DFT results

| Crystal | System | Theory | Remark | Result |
|---|---|---|---|---|
| a-SiO2 (1.4 free OH nm⁻²) | etch step (*O)3SiF + HF(g) + H2O(g) → (*O)2SiF2 + *OH + H2O(g) (HF breaking the Si-O back bond, with H2O as the proton's relay), at the Si that starts bonded to F at 1.58, O at 1.62, O at 1.64 and O at 1.66 Å, whose 1.66 Å bond breaks, 1.45 nm² cell | HSE06-D3(BJ)//r²SCAN+rVV10 with a ωB97M-V cluster correction | not checked against measurements; a lower adsorbed state, with the proton already passed, may exist; one patch of a glass that a learned potential made; one site of one small amorphous model; the surface is metastable, as it has a lower form | co-adsorption energy of the two reactant molecules (negative if bound) -1.01 eV |
| (110)-oriented silicon in which every top surface atom carries one H atom | etch step (*Si)(*SiH)2SiH + HF(g) + NH3(g) → (*Si)(*SiH)2SiF + H2(g) + NH3(g) (HF replacing H, with NH3 as the proton's relay), 1.25 nm² cell | HSE06-D3(BJ)//r²SCAN+rVV10 | not checked against measurements | co-adsorption energy of the two reactant molecules (negative if bound) -0.85 eV; reaction energy from separated reactants to separated products -0.82 eV; reaction energy before product desorption (relative to isolated reactants) -1.06 eV; E(both gaseous products desorbed) − E(both adsorbed) 0.24 eV |
| β-Si3N4 (0001) surface with NH2 and NH densities of 6.0 and 6.0 nm⁻², respectively | reaction N-HfCl3* + NH3 + NH3 → N-HfCl2(NH2)* + NH3·HCl (co-reactant's ligand exchange; following N-H* + HfCl4 → N-HfCl3* + HCl; the grafted Hf is bonded to one N and three NH2 of the surface), 1.50 nm² cell | rev-vdW-DF2//r²SCAN+rVV10 | not checked against measurements | co-adsorption energy of both molecules before reaction, negative if bound -0.90 eV; energy of the adsorbed products relative to the separated reactants, before desorption -0.41 eV |
| (2×1)-reconstructed Ge(100) surface with each dimer atom capped by a single H | etch step (*Ge)2(*GeH)GeH + H2O(g) + H2O(g) → (*Ge)(*GeH)GeH(OH) + *GeH + H2O(g) (H2O breaking the Ge-Ge back bond, with a second H2O as the proton's relay), 1.28 nm² cell | r²SCAN+rVV10 | not checked against measurements | co-adsorption energy of the two reactant molecules (negative if bound) -0.68 eV; reaction energy from separated reactants to separated products 0.71 eV; reaction energy before product desorption (relative to isolated reactants) 0.28 eV; desorption energy of the gas-phase product 0.43 eV |